formula; space group; case; functional; {018} Wulff area fraction [%]
Zr6TaIn3C6Bi2; P-3m1, No. 164; face: (0 1 8); r2SCAN+rVV10; 30